Computed values

- amorphous Zn40In34Sn26 oxide: r2SCAN+rVV10 (remark: a learned potential made the glass; this method failed its lab check; its conductivities tend to be low) Allen–Feldman κ at 600 K 0.884 W/m-K
- 53.8In<sub>2</sub>O<sub>3</sub>-36.9GeO<sub>2</sub>-9.2ZrO<sub>2</sub> glass (mol%): r2SCAN+rVV10 (remark: a learned potential made the glass; this method failed its lab check; its conductivities tend to be low) Allen–Feldman κ at 100 K 0.429 W/m-K, Allen–Feldman κ at 150 K 0.555 W/m-K, Allen–Feldman κ at 200 K 0.640 W/m-K, Allen–Feldman κ at 250 K 0.697 W/m-K, Allen–Feldman κ at 400 K 0.785 W/m-K, Allen–Feldman κ at 500 K 0.811 W/m-K